We ran r2SCAN+rVV10 on the reaction Ge-S + HBr → Ge-Br + H-S of one molecule with one Ge-S bond in amorphous-phase GeS2 (reacted configuration for one typical 2.21 Å bond, starting first shell of attacked Ge: 4 S, of departing S: 2 Ge, starting angle at S 98°) (remark: a learned potential made the glass; other bonds change too) and found that its leaving-group distance d(Ge–S_lg) at the attacked Ge is 3.89 Å, its Ge(attacked)–Br(molecule) distance is 2.32 Å, its Br(molecule)–H(transferred) distance is 3.69 Å and its distance of the transferred hydrogen atom from the leaving sulfur atom is 1.35 Å.